Calculated properties

With DFT (r2SCAN), we obtain for NiSb2 (space group Pa-3) a net transport spin polarization along the majority-spin direction of 0.0 %.
With r²SCAN+rVV10, we obtain for ScRuSi (space group P-62m) a net transport spin polarization along the majority-spin direction of 0.0 %, an rms group velocity of electrons at the Fermi energy of 4.11 10⁵ m/s, a lowest plasma frequency ωp along any direction of 1.02 eV, a ρ × λ of 36.5 10⁻¹⁶ Ω m², a (ρλ)_min (best transport axis) of 14.1 10⁻¹⁶ Ω m² and a resistivity scaling figure of merit ρ0 × λ (worst axis) of 173.3 10⁻¹⁶ Ω m².
With DFT (r2SCAN), we obtain for LuNiGeSi2 (space group Cmmm) a net transport spin polarization along the majority-spin direction of 0.0 %, a lowest plasma frequency ωp along any direction of 2.87 eV, a free-carrier plasma frequency along the direction where it is highest of 5.07 eV, a ρ × λ of 20.4 10⁻¹⁶ Ω m², a (ρλ)_min (best transport axis) of 15.4 10⁻¹⁶ Ω m² and a resistivity scaling figure of merit ρ0 × λ (worst axis) of 43.2 10⁻¹⁶ Ω m².
Calculations on RbIn4 (space group I4/mmm) with r²SCAN+rVV10 yield a net transport spin polarization along the majority-spin direction of 0.0 %, an rms group velocity of electrons at the Fermi energy of 9.45 10⁵ m/s, a lowest plasma frequency ωp along any direction of 2.68 eV, a ρ × λ of 23.9 10⁻¹⁶ Ω m², a (ρλ)_min (best transport axis) of 18.2 10⁻¹⁶ Ω m² and a resistivity scaling figure of merit ρ0 × λ (worst axis) of 62.3 10⁻¹⁶ Ω m².
Calculations on Y2Mg2Ru (space group I4/mmm) with r²SCAN+rVV10 yield a net transport spin polarization along the majority-spin direction of 0.0 %, an rms group velocity of electrons at the Fermi energy of 6.31 10⁵ m/s, a lowest plasma frequency ωp along any direction of 4.17 eV, a ρ × λ of 16.0 10⁻¹⁶ Ω m², a (ρλ)_min (best transport axis) of 11.4 10⁻¹⁶ Ω m² and a resistivity scaling figure of merit ρ0 × λ (worst axis) of 19.9 10⁻¹⁶ Ω m².
Calculations on Y3Os2Ge3 (space group Cmcm) with DFT (r2SCAN) yield a net transport spin polarization along the majority-spin direction of 0.0 %, a lowest plasma frequency ωp along any direction of 1.64 eV, a free-carrier plasma frequency along the direction where it is highest of 2.72 eV, a ρ × λ of 36.2 10⁻¹⁶ Ω m², a (ρλ)_min (best transport axis) of 23.2 10⁻¹⁶ Ω m² and a resistivity scaling figure of merit ρ0 × λ (worst axis) of 51.6 10⁻¹⁶ Ω m².
With DFT-PBEsol, we obtain for CrB-type HfAl a net transport spin polarization along the majority-spin direction of 0.0 % and a difference between the maximum and minimum plasma frequencies of 2.95 eV.
Calculations on IrSn2 (space group I4/mcm) with DFT (r2SCAN) yield a net transport spin polarization along the majority-spin direction of 0.0 %.
Calculations on NiTa2S5 (space group Cmcm) with r²SCAN+rVV10 yield a net transport spin polarization along the majority-spin direction of 0.0 %, an rms group velocity of electrons at the Fermi energy of 1.69 10⁵ m/s, a lowest plasma frequency ωp along any direction of 0.11 eV, a ρ × λ of 250.5 10⁻¹⁶ Ω m², a (ρλ)_min (best transport axis) of 101.4 10⁻¹⁶ Ω m² and a plasma frequency along the direction where it is highest of 0.98 eV.
Calculations on BaIrAs (space group P63/mmc) with r²SCAN+rVV10 yield a net transport spin polarization along the majority-spin direction of 0.0 %, an rms group velocity of electrons at the Fermi energy of 4.67 10⁵ m/s, a lowest plasma frequency ωp along any direction of 1.75 eV, a ρ × λ of 14.0 10⁻¹⁶ Ω m², a (ρλ)_min (best transport axis) of 10.2 10⁻¹⁶ Ω m² and a resistivity scaling figure of merit ρ0 × λ (worst axis) of 52.1 10⁻¹⁶ Ω m².
Calculations on NbPb4Se2 (space group P3m1) with r²SCAN+rVV10 yield a net transport spin polarization along the majority-spin direction of 0.0 %, an rms group velocity of electrons at the Fermi energy of 8.57 10⁵ m/s, a lowest plasma frequency ωp along any direction of 1.18 eV, a ρ × λ of 17.1 10⁻¹⁶ Ω m², a (ρλ)_min (best transport axis) of 11.7 10⁻¹⁶ Ω m² and a resistivity scaling figure of merit ρ0 × λ (worst axis) of 194.2 10⁻¹⁶ Ω m².
Calculations on NbTeSe (space group P3m1) with DFT (r2SCAN) yield a net transport spin polarization along the majority-spin direction of 0.0 %, a lowest plasma frequency ωp along any direction of 2.59 eV, a free-carrier plasma frequency along the direction where it is highest of 4.38 eV, a ρ × λ of 15.1 10⁻¹⁶ Ω m², a (ρλ)_min (best transport axis) of 12.2 10⁻¹⁶ Ω m² and a resistivity scaling figure of merit ρ0 × λ (worst axis) of 28.7 10⁻¹⁶ Ω m².
Calculations on RbIn8 (space group I4/mmm) with r²SCAN+rVV10 yield a net transport spin polarization along the majority-spin direction of 0.0 %, an rms group velocity of electrons at the Fermi energy of 7.21 10⁵ m/s, a lowest plasma frequency ωp along any direction of 4.15 eV, a ρ × λ of 15.5 10⁻¹⁶ Ω m², a (ρλ)_min (best transport axis) of 14.1 10⁻¹⁶ Ω m² and a resistivity scaling figure of merit ρ0 × λ (worst axis) of 19.2 10⁻¹⁶ Ω m².
With r²SCAN+rVV10, we obtain for Lu3BC3 (space group Cmcm) a net transport spin polarization along the majority-spin direction of 0.0 %, an rms group velocity of electrons at the Fermi energy of 4.78 10⁵ m/s, a lowest plasma frequency ωp along any direction of 2.13 eV, a ρ × λ of 51.0 10⁻¹⁶ Ω m², a (ρλ)_min (best transport axis) of 48.7 10⁻¹⁶ Ω m² and a resistivity scaling figure of merit ρ0 × λ (worst axis) of 52.6 10⁻¹⁶ Ω m².
With DFT (r2SCAN), we obtain for LaB5C (space group P4mm) a net transport spin polarization along the majority-spin direction of 0.0 %.
Calculations on TiPtCu (space group I4mm) with DFT (r2SCAN) yield a net transport spin polarization along the majority-spin direction of 0.0 %, a lowest plasma frequency ωp along any direction of 3.29 eV, a free-carrier plasma frequency along the direction where it is highest of 4.01 eV, a ρ × λ of 15.1 10⁻¹⁶ Ω m², a (ρλ)_min (best transport axis) of 13.7 10⁻¹⁶ Ω m² and a resistivity scaling figure of merit ρ0 × λ (worst axis) of 19.2 10⁻¹⁶ Ω m².
With DFT-PBE, we obtain for NbCrGe (space group P-62m) a net transport spin polarization along the majority-spin direction of 0.0 %.
With DFT (r2SCAN), we obtain for Ba3Ag2Ge2Te (space group R-3m) a net transport spin polarization along the majority-spin direction of 0.0 %, a lowest plasma frequency ωp along any direction of 0.44 eV, a free-carrier plasma frequency along the direction where it is highest of 3.42 eV, a ρ × λ of 30.6 10⁻¹⁶ Ω m², a (ρλ)_min (best transport axis) of 20.8 10⁻¹⁶ Ω m² and a resistivity scaling figure of merit ρ0 × λ (worst axis) of 519.2 10⁻¹⁶ Ω m².
With DFT (r2SCAN), we obtain for FeIr4Zn3 (space group Im-3m) a net transport spin polarization along the majority-spin direction of 0.0 %, a lowest plasma frequency ωp along any direction of 5.23 eV, a free-carrier plasma frequency along the direction where it is highest of 5.23 eV, a ρ × λ of 11.4 10⁻¹⁶ Ω m², a (ρλ)_min (best transport axis) of 11.4 10⁻¹⁶ Ω m² and a resistivity scaling figure of merit ρ0 × λ (worst axis) of 11.4 10⁻¹⁶ Ω m².
Calculations on Lu4ReTe2 (space group I4/mcm) with r²SCAN+rVV10 yield a net transport spin polarization along the majority-spin direction of 0.0 %, an rms group velocity of electrons at the Fermi energy of 3.75 10⁵ m/s, a lowest plasma frequency ωp along any direction of 0.88 eV, a ρ × λ of 33.7 10⁻¹⁶ Ω m², a (ρλ)_min (best transport axis) of 12.6 10⁻¹⁶ Ω m² and a resistivity scaling figure of merit ρ0 × λ (worst axis) of 203.6 10⁻¹⁶ Ω m².
Calculations on K2TaMo5S6 (space group Pm) with r²SCAN+rVV10 yield a net transport spin polarization along the majority-spin direction of 0.0 %, an rms group velocity of electrons at the Fermi energy of 3.92 10⁵ m/s, a lowest plasma frequency ωp along any direction of 0.24 eV, a ρ × λ of 63.7 10⁻¹⁶ Ω m², a (ρλ)_min (best transport axis) of 21.8 10⁻¹⁶ Ω m² and a plasma frequency along the direction where it is highest of 3.33 eV.
Calculations on KPt4P2 (space group Cmmm) with DFT (r2SCAN) yield a net transport spin polarization along the majority-spin direction of 0.0 %.
With DFT (r2SCAN), we obtain for Ta2B (space group I4/mcm) a net transport spin polarization along the majority-spin direction of 0.0 %, a lowest plasma frequency ωp along any direction of 3.68 eV, a free-carrier plasma frequency along the direction where it is highest of 6.03 eV, a ρ × λ of 12.4 10⁻¹⁶ Ω m², a (ρλ)_min (best transport axis) of 7.6 10⁻¹⁶ Ω m² and a resistivity scaling figure of merit ρ0 × λ (worst axis) of 18.3 10⁻¹⁶ Ω m².
With r²SCAN+rVV10, we obtain for LaLuBiO2 (space group C2/m) a net transport spin polarization along the majority-spin direction of 0.0 %, an rms group velocity of electrons at the Fermi energy of 11.51 10⁵ m/s, a lowest plasma frequency ωp along any direction of 0.11 eV, a ρ × λ of 52.1 10⁻¹⁶ Ω m², a (ρλ)_min (best transport axis) of 17.4 10⁻¹⁶ Ω m² and a plasma frequency along the direction where it is highest of 5.70 eV.
With DFT (r2SCAN), we obtain for HfSb (space group Cmcm) a net transport spin polarization along the majority-spin direction of 0.0 %, a lowest plasma frequency ωp along any direction of 2.19 eV, a free-carrier plasma frequency along the direction where it is highest of 2.38 eV, a ρ × λ of 28.0 10⁻¹⁶ Ω m², a (ρλ)_min (best transport axis) of 26.4 10⁻¹⁶ Ω m² and a resistivity scaling figure of merit ρ0 × λ (worst axis) of 31.3 10⁻¹⁶ Ω m².
With r²SCAN+rVV10, we obtain for mitrofanovite Pt3Te4 a net transport spin polarization along the majority-spin direction of 0.0 %, an rms group velocity of electrons at the Fermi energy of 7.77 10⁵ m/s, a lowest plasma frequency ωp along any direction of 3.06 eV, a ρ × λ of 19.8 10⁻¹⁶ Ω m², a (ρλ)_min (best transport axis) of 15.8 10⁻¹⁶ Ω m² and a resistivity scaling figure of merit ρ0 × λ (worst axis) of 40.7 10⁻¹⁶ Ω m².
Calculations on Mn5Si3-type Y5Si3 with DFT-PBE yield a net transport spin polarization along the majority-spin direction of 0.0 %.
With r²SCAN+rVV10, we obtain for LaAuGe (space group P63mc) a net transport spin polarization along the majority-spin direction of 0.0 %, an rms group velocity of electrons at the Fermi energy of 3.17 10⁵ m/s, a lowest plasma frequency ωp along any direction of 0.88 eV, a ρ × λ of 94.9 10⁻¹⁶ Ω m², a (ρλ)_min (best transport axis) of 75.4 10⁻¹⁶ Ω m² and a resistivity scaling figure of merit ρ0 × λ (worst axis) of 197.2 10⁻¹⁶ Ω m².
Calculations on NbCrSi (space group P-62m) with DFT (r2SCAN) yield a net transport spin polarization along the majority-spin direction of -16 %, a lowest plasma frequency ωp along any direction of 1.81 eV, a free-carrier plasma frequency along the direction where it is highest of 2.24 eV, a ρ × λ of 30.9 10⁻¹⁶ Ω m², a (ρλ)_min (best transport axis) of 24.9 10⁻¹⁶ Ω m² and a resistivity scaling figure of merit ρ0 × λ (worst axis) of 35.2 10⁻¹⁶ Ω m².
Calculations on CsCu6P2 (space group P4/mmm) with r²SCAN+rVV10 yield a net transport spin polarization along the majority-spin direction of 0.0 %, an rms group velocity of electrons at the Fermi energy of 6.00 10⁵ m/s, a lowest plasma frequency ωp along any direction of 0.88 eV, a ρ × λ of 16.9 10⁻¹⁶ Ω m², a (ρλ)_min (best transport axis) of 11.4 10⁻¹⁶ Ω m² and a resistivity scaling figure of merit ρ0 × λ (worst axis) of 372.2 10⁻¹⁶ Ω m².
Calculations on ZrCuGe (space group Pnma) with DFT (r2SCAN) yield a net transport spin polarization along the majority-spin direction of 0.0 %, a lowest plasma frequency ωp along any direction of 2.73 eV, a free-carrier plasma frequency along the direction where it is highest of 3.78 eV, a ρ × λ of 20.2 10⁻¹⁶ Ω m², a (ρλ)_min (best transport axis) of 14.3 10⁻¹⁶ Ω m² and a resistivity scaling figure of merit ρ0 × λ (worst axis) of 25.9 10⁻¹⁶ Ω m².
Calculations on TiNi2Cu (space group Pmmn) with DFT (r2SCAN) yield a net transport spin polarization along the majority-spin direction of 0.0 %, a lowest plasma frequency ωp along any direction of 3.10 eV, a free-carrier plasma frequency along the direction where it is highest of 4.83 eV, an average ρλ product of 11.8 10⁻¹⁶ Ω m², a (ρλ)_min (best transport axis) of 9.1 10⁻¹⁶ Ω m² and a resistivity scaling figure of merit ρ0 × λ (worst axis) of 21.8 10⁻¹⁶ Ω m².